DFT results

We ran a collision-limit estimate on ωB97M-V//PBE0-D3(BJ) on the gas-phase reaction ZrCp2(OMe)2 → ZrCp2(OMe) + OMe (remark: not checked against measurements) and found that its log10 of an upper bound on the high-pressure rate constant in s⁻¹ (200 °C) is -23.7, its log10 of an upper bound on the high-pressure rate constant in s⁻¹ (300 °C) is -16.2 and its log10 of an upper bound on the high-pressure rate constant in s⁻¹ (400 °C) is -11.0.
We ran a collision-limit estimate on PBE0-D3(BJ) on the gas-phase reaction GeH3Br → GeH2Br + H (remark: not checked against measurements) and found that its log10 of an upper bound on the high-pressure rate constant in s⁻¹ (200 °C) is -19.2, its log10 of an upper bound on the high-pressure rate constant in s⁻¹ (300 °C) is -12.9 and its log10 of an upper bound on the high-pressure rate constant in s⁻¹ (400 °C) is -8.4.
We ran a collision-limit estimate on r2SCAN-D4//PBE0-D3(BJ) on the gas-phase reaction [InMe2F]2 → 2 InMe2F (remark: not checked against measurements) and found that its log10 of an upper bound on the high-pressure rate constant in s⁻¹ (200 °C) is -2.9, its log10 of an upper bound on the high-pressure rate constant in s⁻¹ (300 °C) is 0.9 and its log10 of an upper bound on the high-pressure rate constant in s⁻¹ (400 °C) is 3.5.
When the gas-phase reaction GaH3(NH3) → GaH3 + NH3 is calculated with a collision-limit estimate on r2SCAN-D4//PBE0-D3(BJ) (remark: not checked against measurements), the log10 of an upper bound on the high-pressure rate constant in s⁻¹ (200 °C) is 6.8, the log10 of an upper bound on the high-pressure rate constant in s⁻¹ (300 °C) is 8.4 and the log10 of an upper bound on the high-pressure rate constant in s⁻¹ (400 °C) is 9.6.
We ran a collision-limit estimate on CCSD(T)//PBE0-D3(BJ) on the gas-phase reaction ZnCl(NHtBu) → ZnCl + NHtBu (remark: not checked against measurements) and found that its log10 of an upper bound on the high-pressure rate constant in s⁻¹ (200 °C) is -19.0, its log10 of an upper bound on the high-pressure rate constant in s⁻¹ (300 °C) is -12.5 and its log10 of an upper bound on the high-pressure rate constant in s⁻¹ (400 °C) is -7.8.
We ran a collision-limit estimate on r2SCAN-D4//PBE0-D3(BJ) on the gas-phase reaction SnHBr3 → SnHBr2 + Br (remark: not checked against measurements) and found that its log10 of an upper bound on the high-pressure rate constant in s⁻¹ (200 °C) is -15.8, its log10 of an upper bound on the high-pressure rate constant in s⁻¹ (300 °C) is -10.0 and its log10 of an upper bound on the high-pressure rate constant in s⁻¹ (400 °C) is -5.9.
When the gas-phase reaction Y(OSiMe3)3 → Y(OSiMe3)2 + OSiMe3 is calculated with a collision-limit estimate on r2SCAN-D4//PBE0-D3(BJ) (remark: not checked against measurements), the log10 of an upper bound on the high-pressure rate constant in s⁻¹ (200 °C) is -38.6, the log10 of an upper bound on the high-pressure rate constant in s⁻¹ (300 °C) is -28.7 and the log10 of an upper bound on the high-pressure rate constant in s⁻¹ (400 °C) is -21.7.
We ran a collision-limit estimate on PBE0-D3(BJ) on the gas-phase reaction B(iPr)3 → B(iPr)2 + iPr (remark: not checked against measurements) and found that its log10 of an upper bound on the high-pressure rate constant in s⁻¹ (200 °C) is -20.7, its log10 of an upper bound on the high-pressure rate constant in s⁻¹ (300 °C) is -13.4 and its log10 of an upper bound on the high-pressure rate constant in s⁻¹ (400 °C) is -8.3.
When the gas-phase reaction [Ba(OtBu)2]2 → 2 Ba(OtBu)2 is calculated with a collision-limit estimate on PBE0-D3(BJ) (remark: not checked against measurements), the log10 of an upper bound on the high-pressure rate constant in s⁻¹ (200 °C) is -1.0, the log10 of an upper bound on the high-pressure rate constant in s⁻¹ (300 °C) is 3.1 and the log10 of an upper bound on the high-pressure rate constant in s⁻¹ (400 °C) is 5.9.
When the gas-phase reaction GeMe(OH)3 → GeMe(OH)2 + OH is calculated with a collision-limit estimate on r2SCAN-D4//PBE0-D3(BJ) (remark: not checked against measurements), the log10 of an upper bound on the high-pressure rate constant in s⁻¹ (200 °C) is -28.3, the log10 of an upper bound on the high-pressure rate constant in s⁻¹ (300 °C) is -20.1 and the log10 of an upper bound on the high-pressure rate constant in s⁻¹ (400 °C) is -14.4.
We ran a collision-limit estimate on ωB97M-V//PBE0-D3(BJ) on the gas-phase reaction Ir(hfac)(CO)2 → Ir(CO)2 + hfac (hfac: hexafluoroacetylacetonato) (remark: not checked against measurements; spin-orbit coupling is treated only roughly) and found that its log10 of an upper bound on the high-pressure rate constant in s⁻¹ (200 °C) is -27.1, its log10 of an upper bound on the high-pressure rate constant in s⁻¹ (300 °C) is -18.7 and its log10 of an upper bound on the high-pressure rate constant in s⁻¹ (400 °C) is -12.9.
We ran a collision-limit estimate on ωB97M-V//PBE0-D3(BJ) on the gas-phase reaction Cu(NH2) → Cu + NH2 (remark: not checked against measurements) and found that its log10 of an upper bound on the high-pressure rate constant in s⁻¹ (200 °C) is -12.5, its log10 of an upper bound on the high-pressure rate constant in s⁻¹ (300 °C) is -7.6 and its log10 of an upper bound on the high-pressure rate constant in s⁻¹ (400 °C) is -4.1.
When the gas-phase reaction ZnMe(SiH3) → Zn(SiH3) + Me is calculated with a collision-limit estimate on ωB97M-V//PBE0-D3(BJ) (remark: not checked against measurements), the log10 of an upper bound on the high-pressure rate constant in s⁻¹ (200 °C) is -15.3, the log10 of an upper bound on the high-pressure rate constant in s⁻¹ (300 °C) is -9.5 and the log10 of an upper bound on the high-pressure rate constant in s⁻¹ (400 °C) is -5.4.
We ran a collision-limit estimate on ωB97M(2)//PBE0-D3(BJ) on the gas-phase reaction Ge(EtCp)2 → Ge(EtCp) + EtCp (remark: not checked against measurements) and found that its log10 of an upper bound on the high-pressure rate constant in s⁻¹ (200 °C) is -9.9, its log10 of an upper bound on the high-pressure rate constant in s⁻¹ (300 °C) is -4.5 and its log10 of an upper bound on the high-pressure rate constant in s⁻¹ (400 °C) is -0.7.
When the gas-phase reaction HfCp2Cl2 → HfCp2Cl + Cl is calculated with a collision-limit estimate on ωB97M(2)//PBE0-D3(BJ) (remark: not checked against measurements), the log10 of an upper bound on the high-pressure rate constant in s⁻¹ (200 °C) is -32.8, the log10 of an upper bound on the high-pressure rate constant in s⁻¹ (300 °C) is -24.2 and the log10 of an upper bound on the high-pressure rate constant in s⁻¹ (400 °C) is -18.1.
We ran a collision-limit estimate on r2SCAN-D4//PBE0-D3(BJ) on the gas-phase reaction ReCp(vtms)(CO)2 → ReCp(vtms)(CO) + CO (vtms: vinyltrimethylsilane) (remark: not checked against measurements) and found that its log10 of an upper bound on the high-pressure rate constant in s⁻¹ (200 °C) is -9.4, its log10 of an upper bound on the high-pressure rate constant in s⁻¹ (300 °C) is -4.7 and its log10 of an upper bound on the high-pressure rate constant in s⁻¹ (400 °C) is -1.4.
When the gas-phase reaction [GaMe2(OMe)]2 → 2 GaMe2(OMe) is calculated with a collision-limit estimate on PBE0-D3(BJ) (remark: not checked against measurements), the log10 of an upper bound on the high-pressure rate constant in s⁻¹ (200 °C) is 0.3, the log10 of an upper bound on the high-pressure rate constant in s⁻¹ (300 °C) is 3.7 and the log10 of an upper bound on the high-pressure rate constant in s⁻¹ (400 °C) is 6.0.
When the gas-phase reaction In(guan) → In + guan (guan: N,N'-diisopropyl-2-dimethylamidoguanidinato) is calculated with a collision-limit estimate on ωB97M-V//PBE0-D3(BJ) (remark: not checked against measurements; unsure, as CCSD(T) disagrees; spin-orbit coupling is treated only roughly), the log10 of an upper bound on the high-pressure rate constant in s⁻¹ (200 °C) is -17.9, the log10 of an upper bound on the high-pressure rate constant in s⁻¹ (300 °C) is -11.8 and the log10 of an upper bound on the high-pressure rate constant in s⁻¹ (400 °C) is -7.6.
When the gas-phase reaction RuCpMe(CO)2 → RuMe(CO)2 + Cp is calculated with a collision-limit estimate on CCSD(T)//PBE0-D3(BJ) (remark: not checked against measurements), the log10 of an upper bound on the high-pressure rate constant in s⁻¹ (200 °C) is -27.6, the log10 of an upper bound on the high-pressure rate constant in s⁻¹ (300 °C) is -19.1 and the log10 of an upper bound on the high-pressure rate constant in s⁻¹ (400 °C) is -13.1.
We ran a collision-limit estimate on PBE0-D3(BJ) on the gas-phase reaction As(NH2)3 → As(NH2)2 + NH2 (remark: not checked against measurements) and found that its log10 of an upper bound on the high-pressure rate constant in s⁻¹ (200 °C) is -12.9, its log10 of an upper bound on the high-pressure rate constant in s⁻¹ (300 °C) is -7.4 and its log10 of an upper bound on the high-pressure rate constant in s⁻¹ (400 °C) is -3.5.
When the gas-phase reaction Ir(Me-amd)(CO)2 → Ir(Me-amd)(CO) + CO (Me-amd: N,N'-dimethylacetamidinato) is calculated with a collision-limit estimate on CCSD(T)//PBE0-D3(BJ) (remark: not checked against measurements), the log10 of an upper bound on the high-pressure rate constant in s⁻¹ (200 °C) is -11.4, the log10 of an upper bound on the high-pressure rate constant in s⁻¹ (300 °C) is -6.2 and the log10 of an upper bound on the high-pressure rate constant in s⁻¹ (400 °C) is -2.5.
When the gas-phase reaction Si(CH2SiMe3)(OMe)3 → Si(OMe)3 + CH2SiMe3 is calculated with a collision-limit estimate on CCSD(T)//PBE0-D3(BJ) (remark: not checked against measurements), the log10 of an upper bound on the high-pressure rate constant in s⁻¹ (200 °C) is -24.6, the log10 of an upper bound on the high-pressure rate constant in s⁻¹ (300 °C) is -16.7 and the log10 of an upper bound on the high-pressure rate constant in s⁻¹ (400 °C) is -11.1.
When the gas-phase reaction [ScMe3]2 → 2 ScMe3 is calculated with a collision-limit estimate on r2SCAN-D4//PBE0-D3(BJ) (remark: not checked against measurements), the log10 of an upper bound on the high-pressure rate constant in s⁻¹ (200 °C) is -3.3, the log10 of an upper bound on the high-pressure rate constant in s⁻¹ (300 °C) is 0.8 and the log10 of an upper bound on the high-pressure rate constant in s⁻¹ (400 °C) is 3.7.
We ran a collision-limit estimate on r2SCAN-D4//PBE0-D3(BJ) on the gas-phase reaction SeMe(tBu) → SeMe + tBu (remark: not checked against measurements) and found that its log10 of an upper bound on the high-pressure rate constant in s⁻¹ (200 °C) is -4.6, its log10 of an upper bound on the high-pressure rate constant in s⁻¹ (300 °C) is -0.4 and its log10 of an upper bound on the high-pressure rate constant in s⁻¹ (400 °C) is 2.5.